Calculated properties

Formula, Space group, System, Method, Remark, Result
amorphous In-Ga mixed oxide with a molar In-to-Ga ratio of 2:1, -, "In atom (bonded to 6 O; 3.81 Å from the defect) at an O vacancy holding one H (charge +1; as H on metal; the missing O was bonded to 2 In and 1 Ga; nearest metals Ga at 1.9 Å, In at 2.3 Å, In at 2.6 Å, In at 3.2 Å and In at 3.4 Å)", r²SCAN, "such values missed their lab check, which had only other elements; a learned potential made the glass", quadrupole coupling C_Q of ¹¹⁵In 219 MHz; field-gradient asymmetry η 0.82
monoclinic ZrO2, "P21/c, monoclinic", "Sr-Ge pair (SrZr–GeZr), charge -1, spin 1/2, about C1 symmetry, nucleus: O with 1 O at 2.12 Å and 3 Zr at 2.13 to 2.16 Å, with the most spin", r²SCAN on HSE06 geometries, this charge is never the stable one; in a test radical the isotropic part was over 25% off the all-electron value, isotropic ¹⁷O hyperfine coupling a -94.8 MHz; axial ¹⁷O hyperfine coupling b (A∥ = a + 2b) -79.7 MHz
reaction Co(CO)4* → Co(CO)3* + CO* on the Co/Si termination of CoSi(100) precovered by Cl at 6.8 per nm², -, simulation cell of 1.17 nm² in the surface plane, optB88-vdW//rev-vdW-DF2, "the same calculation in rev-vdW-DF2 missed its lab check on clean surfaces' barriers; the surface itself rearranges; the layer rearranges into a higher form than its reference, and a lower one may exist", energy of the transition state relative to the gas-phase reactant -1.83 eV
α-Al2O3, -, "vacancy-Zn pair (VAl–ZnAl), charge -1, spin 3/2, about C1 symmetry, nucleus: Al with 6 O at 1.82 to 2.00 Å, 3.71 Å from the atom with the most spin, mean of 2 alike", DD-PBE0 on HSE06 geometries, the ground state is unsure, quadrupole coupling eQVzz/h of ²⁷Al 3.38 MHz; net spin on the atom (in its Voronoi cell) -0.007 electrons
shorted capacitor of monoclinic (P21/c) ZrO2 (001) between Ni(001) electrodes, -, "8 cation planes, film clamped to the polar phase's lattice, twofold axis a along the polar phase's long axis, fcc Ni strained to the film, abrupt single-domain model", PBEsol on r²SCAN+rVV10 geometries, not checked against measurements, energy relative to the same capacitor with a polar film -68 meV per formula unit; part of the energy relative to the polar capacitor that comes from the two interfaces and the field -0.22 J/m²
gaseous SbH2(SiMe3), -, name: dihydrido(trimethylsilyl)antimony, binary-encounter-Bethe (BEB) theory on G0W0 levels//ωB97X-D3(BJ), not checked against measurements, total electron-impact ionization cross section at 70 eV 19.2 Å²; total electron-impact ionization cross section at 100 eV 18.0 Å²; total electron-impact ionization cross section at 200 eV 13.4 Å²; total electron-impact ionization cross section at 500 eV 7.54 Å²; total electron-impact ionization cross section at 1000 eV 4.48 Å²
"Pt(111), with a quarter layer of O in fcc hollows (2×2)", -, "surface Pt atom (bonded to 9 Pt, and to N of the adsorbate; 1.1 Å below the adsorbate-free surface's top heavy atom) beside reacted pyridine (split into C5H4N (on O and Pt) and H (on Pt)), coverage 0.94 per nm²", RPBE ΔSCF on r²SCAN+rVV10 geometries, "its lab check passed, but had no case like this; other products may be lower", "core-level Pt 4f7/2 binding energy (from the Fermi level, calibrated to one measured line) 71.25 eV; core-level Pt 4f7/2 binding-energy shift (relative to the substrate's own line) 0.19 eV"
amorphous InGaZnO4 generated with a cooling rate of 3 K/ps, -, metal atom (of those within 4 Å) whose 1s level changes most at an O vacancy (charge +2), HSE06 on r²SCAN geometries, such values missed their lab check; a learned potential made the glass; some sites aren't minima in HSE06; most sites include a lasting rearrangement of the glass, size of the quadrupole coupling C_Q of ⁷¹Ga (mean over 11 sites where that is Ga) 40.6 MHz; size of the quadrupole coupling C_Q of ⁷¹Ga (lowest of 11 sites where that is Ga) 11.1 MHz; size of the quadrupole coupling C_Q of ⁷¹Ga (highest of 11 sites where that is Ga) 68.4 MHz; scatter (1σ) of the size of the quadrupole coupling C_Q of ⁷¹Ga (over 11 sites where that is Ga) 21.0 MHz; size of the quadrupole coupling C_Q of ⁷¹Ga (mean over the 4 sites where it's bonded to 3 O) 65.4 MHz; size of the quadrupole coupling C_Q of ⁷¹Ga (mean over the 5 sites where it's bonded to 4 O) 25.6 MHz
planar-constrained hexagonal h-GaN with 8.33% of the cations replaced by In, -, "epitaxially strained to the (0001) plane of the wurtzite phase at 0% biaxial strain, single Ga44In4N48 SQS", LDA, not checked against measurements, lattice constant a 3.182 Å; lattice constant c 5.087 Å
the reaction CHC(O)O* + O* → CC(O)O* + OH* on Rh(100), -, -, r²SCAN+rVV10//rev-vdW-DF2, not checked against measurements, reaction energy (each species adsorbed separately) 0.07 eV
"Y2O3(111) (bixbyite, hydroxylated, bridging OH: 3.1 nm⁻²)", -, "C atom (in C2H6Al; bonded to 3 H and Al; C-Al 1.97 Å) of the adsorbed product of the step O-H* + AlMe3 → O-AlMe2* + CH4, θ = 0.52 nm⁻²", PBEsol ΔSCF on r²SCAN+rVV10 geometries, not checked against measurements; the product may have lower forms, core-level C 1s binding-energy shift (relative to C bonded to 3 H and Al in gaseous AlMe3) -2.47 eV
binding of C3H4O4 to [ReO3(OH)(H2O)] in water to give [ReO3(C3H3O4)(H2O)2], -, "ligand, in any protonation state: malonate", LC-ωPBE-D3(BJ)/SMD//B3LYP-D4 with no outer waters, "not checked against measurements, and ωB97M-V/SMD's mean absolute error on binding constants is 9.3 log units", log10 of the equilibrium constant at 25 °C -3.8